crystal  space group  system  theory  remark  result
(100) Hg2Cd3S4Te surface  Imm2  8.5 Å thick film  DFT-HSE06  -  mean nearest-neighbor separation 2.527 Å; film thickness measured between the outermost atomic centers 7.489 Å; shortest interatomic contact 2.475 Å
Hf3Ge2  P4/mbm  Au substituting for Ge, 1 in 12  TM  -  DOS within ~0.4 eV of EF 0.688 states/eV per atom
Cr3Ti3HfN7  I4mm  O substitutional on N (site 6 of 7), with 7.14% oxygen  HSEsol  not the ground state  total magnetization of the cell 17.16 μ_B; largest single-site spin moment (m_max) 2.865 μ_B
Ni3Co3Mn  P6_3/m  -  DFT-r2SCAN  -  theoretical band gap Eg 0.0 eV